compound & symmetry & theory & remark & result \\
\hline
Co4GaAl2Sn & Pmmm & HSE06 hybrid DFT & doubtful & frequency of the highest optical mode at Γ in the computed cell 304.9 cm⁻¹ \\
CuAlO2 & I-42d & HSE06 hybrid DFT & - & frequency of the highest optical mode at Γ in the computed cell 799.7 cm⁻¹ \\
MgAs$_{4}$ & P2$_{1}$/c & HSE06 hybrid DFT & - & frequency of the highest optical mode at Γ in the computed cell 289.6 cm⁻¹ \\
LaSO$_{3}$Cl & P2$_{1}$/m & r2SCAN meta-GGA & - & frequency of the highest optical mode at Γ in the computed cell 1011 cm⁻¹ \\
HfIr3 & Pm-3m & PET-MAD-S 1.6 (machine-learned potential) & - & frequency of the highest optical mode at Γ in the computed cell 189.6 cm⁻¹ \\
Mg2CdSe3 & Cmc21 & GGA-PBEsol & - & frequency of the highest optical mode at Γ in the computed cell 282.6 cm⁻¹; formation energy referenced to the P63mc phases of CdSe and MgSe 2.126 meV atom⁻¹ \\
Mg$_{2}$Hg$_{2}$S$_{2}$SeTe & Cm & r2SCAN meta-GGA & - & frequency of the highest optical mode at Γ in the computed cell 334.9 cm⁻¹; formation energy referenced to the Cm phases of Hg$_{4}$S$_{2}$SeTe and Mg$_{4}$S$_{2}$SeTe 16.33 meV atom⁻¹ \\
LiFeCl$_{4}$ & Cmmm & GGA-PBEsol & doubtful: it relaxed to a cell whose proportions differ from the given one's by over 8% & frequency of the highest optical mode at Γ in the computed cell 345.1 cm⁻¹; largest local magnetic moment (spin contribution) 3.709 μ_B \\
ordered MgTe$_{0.5}$S$_{0.5}$ & Cm & r2SCAN+D3(BJ) & - & frequency of the highest optical mode at Γ in the computed cell 350.9 cm⁻¹; formation energy referenced to the R-3m phases of MgTe and MgS 59.76 meV atom⁻¹ \\
GePb$_{3}$SiC$_{4}$Sn & P1 & GGA-PBEsol & - & frequency of the highest optical mode at Γ in the computed cell 700.8 cm⁻¹; formation energy referenced to the I-4 phases of GeSi$_{4}$C$_{4}$Sn and GePb$_{4}$C$_{4}$Sn 12.68 meV atom⁻¹ \\
TaNbCo$_{2}$Si$_{2}$ & P-4m2 & SevenNet-0 (machine-learned potential) & - & frequency of the highest optical mode at Γ in the computed cell 325.4 cm⁻¹; formation energy referenced to the F-43m phases of NbCoSi and TaCoSi -3.466 meV atom⁻¹ \\
KAgAl$_{2}$S$_{4}$ & I-42m & r2SCAN meta-GGA & - & frequency of the highest optical mode at Γ in the computed cell 473.0 cm⁻¹ \\
Rh$_{4}$Sn$_{7}$Pb & P-43m & r2SCAN meta-GGA & - & frequency of the highest optical mode at Γ in the computed cell 182.1 cm⁻¹; formation energy referenced to the Fm-3m phases of RhSn$_{2}$ and RhPb$_{2}$ 6.853 meV atom⁻¹ \\
MnPtCl6 & R-3 & GGA-PBEsol & - & frequency of the highest optical mode at Γ in the computed cell 315.5 cm⁻¹ \\
Sr$_{4}$RuN$_{4}$ & C2/c & SevenNet-0 (machine-learned potential) & - & frequency of the highest optical mode at Γ in the computed cell 574.6 cm⁻¹ \\
K2Ba2AsP & P-4m2 & GGA-PBEsol & - & frequency of the highest optical mode at Γ in the computed cell 189.1 cm⁻¹; formation energy referenced to the F-43m phases of KBaP and KBaAs 1.477 meV atom⁻¹ \\